amorphous oxide of In and Zn in the atomic ratio 1:5, O atom (bonded to 4 Zn; 2.74 Å from the defect) at two interstitial H from a split H2 (charge 0; as one H on metal and a hydroxyl; the metals nearest to either H are Zn at 1.7 Å, Zn at 1.7 Å, Zn at 2.3 Å, Zn at 2.4 Å and Zn at 2.6 Å) | HSE06 on r²SCAN geometries (remark: such values missed their lab check; a learned potential made the glass) | quadrupole coupling C_Q of ¹⁷O 2.14 MHz
amorphous mixed oxide of indium, gallium and zinc in the atomic proportions 10:1:1, O atom (bonded to 3 In; 3.05 Å from the defect) at an O vacancy holding one H (charge +1; as H on metal; the missing O was bonded to 3 In and 1 Ga; nearest metals Ga at 1.9 Å, In at 2.3 Å, In at 2.5 Å, In at 2.8 Å and In at 3.5 Å) | r2SCAN meta-GGA (remark: such values missed their lab check; a learned potential made the glass) | quadrupole coupling C_Q of ¹⁷O 6.14 MHz | field-gradient asymmetry η 0.30
amorphous oxide of In and Ga in the atomic ratio 3:1, O atom (bonded to 3 In; 3.37 Å from the defect) at interstitial H (charge -1; as a hydroxyl; nearest metals Ga at 2.3 Å, In at 2.6 Å, In at 2.8 Å, Ga at 3.0 Å and In at 3.3 Å) | LAK on r²SCAN geometries (remark: such values missed their lab check; a learned potential made the glass; the structure isn't a minimum in HSE06; it may ionize in a larger cell; metals trap two of the electrons, and in HSE06 such forms are almost never as stable as charge +1; includes a lasting rearrangement of the glass) | quadrupole coupling C_Q of ¹⁷O 3.82 MHz
amorphous oxide of Ga and Zn in the atomic ratio 1:2, O atom (bonded to 2 Ga and 1 Zn; 3.63 Å from the defect) at interstitial H (charge -1; as a hydroxyl; nearest metals Zn at 2.3 Å, Zn at 2.4 Å, Zn at 2.4 Å, Zn at 2.7 Å and Ga at 2.9 Å) | r2SCAN meta-GGA (remark: such values missed their lab check; a learned potential made the glass; it may ionize in a larger cell; metals trap two of the electrons, and in HSE06 such forms are almost never as stable as charge +1; includes a lasting rearrangement of the glass) | quadrupole coupling C_Q of ¹⁷O 5.11 MHz | field-gradient asymmetry η 0.50
amorphous oxide of In and Ga in the atomic ratio 1:2, O atom (bonded to 1 In and 2 Ga; 3.08 Å from the defect) at interstitial H (charge -1; as a hydroxyl; nearest metals Ga at 2.5 Å, Ga at 2.6 Å, In at 2.7 Å, In at 3.2 Å and Ga at 3.2 Å) | r2SCAN meta-GGA (remark: such values missed their lab check; a learned potential made the glass; metals trap two of the electrons, and in HSE06 such forms are almost never as stable as charge +1) | quadrupole coupling C_Q of ¹⁷O 5.54 MHz | field-gradient asymmetry η 0.20
amorphous oxide of In and Zn in the atomic ratio 2:1, O atom (bonded to 2 In and 2 Zn; 2.91 Å from the defect) at an O vacancy (charge +2; the missing O was bonded to 3 In and 1 Zn; nearest metals In at 2.0 Å, Zn at 2.4 Å, In at 2.5 Å, In at 2.6 Å and Zn at 3.2 Å) | HSE06 on r²SCAN geometries (remark: such values missed their lab check; a learned potential made the glass; the sign means little, as η is near 1) | quadrupole coupling C_Q of ¹⁷O 2.01 MHz
amorphous oxide of In and Ga in the atomic ratio 2:1, O atom (bonded to 1 In and 2 Ga; 3.73 Å from the defect) at interstitial H (charge +1; as a hydroxyl; nearest metals In at 2.3 Å, In at 2.6 Å, In at 2.7 Å, In at 2.7 Å and Ga at 3.0 Å) | LAK on r²SCAN geometries (remark: such values missed their lab check; a learned potential made the glass) | quadrupole coupling C_Q of ¹⁷O 4.85 MHz
amorphous oxide of Ga and Zn in the atomic ratio 2:1, O atom (bonded to 1 Ga and 2 Zn; 3.45 Å from the defect) at an O vacancy (charge +2; the missing O was bonded to 2 Ga and 2 Zn; nearest metals Ga at 2.1 Å, Ga at 2.3 Å, Zn at 2.4 Å, Zn at 2.7 Å and Ga at 3.6 Å) | r2SCAN meta-GGA (remark: such values missed their lab check; a learned potential made the glass) | quadrupole coupling C_Q of ¹⁷O 5.06 MHz | field-gradient asymmetry η 0.87
amorphous oxide of In and Ga in the atomic ratio 1:5, O atom (bonded to 3 Ga; 3.39 Å from the defect) at interstitial H (charge +1; as a hydroxyl; nearest metals Ga at 2.4 Å, Ga at 2.5 Å, Ga at 2.6 Å, Ga at 2.8 Å and Ga at 3.1 Å) | LAK on r²SCAN geometries (remark: such values missed their lab check; a learned potential made the glass; includes a lasting rearrangement of the glass) | quadrupole coupling C_Q of ¹⁷O 4.40 MHz
amorphous InGaZnO₄, O atom (neighbours In at 2.08 Å (which has 5 O), In at 2.12 Å (4 O), In at 2.38 Å (4 O); H at 2.25 Å; 2.16 Å from the defect) at an O vacancy with one H 3.5 Å away (charge -1; as H on metal; the missing O was bonded to 3 In and 1 Ga; the metals nearest to the vacant site are In at 1.6 Å, In at 1.8 Å, In at 2.2 Å, Zn at 3.5 Å and Ga at 3.6 Å) | LAK on r²SCAN geometries (remark: such values missed their lab check; a learned potential made the glass; metals trap two of the electrons, and in HSE06 such forms are almost never as stable as charge +1) | quadrupole coupling C_Q of ¹⁷O 4.70 MHz | field-gradient asymmetry η 0.34
amorphous oxide of Ga and Zn in the atomic ratio 1:1, O atom (bonded to 1 Ga and 2 Zn; to 2 Ga and 1 Zn without the defect; 3.76 Å from the defect) at interstitial H (charge -1; as a hydroxyl; nearest metals Ga at 2.4 Å, Ga at 2.6 Å, Zn at 2.7 Å, Ga at 2.8 Å and Ga at 2.8 Å) | LAK on r²SCAN geometries (remark: such values missed their lab check; a learned potential made the glass; metals trap two of the electrons) | quadrupole coupling C_Q of ¹⁷O 4.58 MHz
amorphous In-Zn oxide (In:Zn = 5:1), O atom (bonded to 4 In; 3.16 Å from the defect) at an O vacancy holding one H (charge -1; as H on metal; the missing O was bonded to 3 In; nearest metals In at 1.7 Å, In at 2.0 Å, In at 2.3 Å, In at 2.9 Å and Zn at 3.4 Å) | LAK on r²SCAN geometries (remark: such values missed their lab check; a learned potential made the glass; the structure isn't a minimum in HSE06; it may ionize in a larger cell; metals trap two of the electrons, and in HSE06 such forms are almost never as stable as charge +1) | quadrupole coupling C_Q of ¹⁷O -2.62 MHz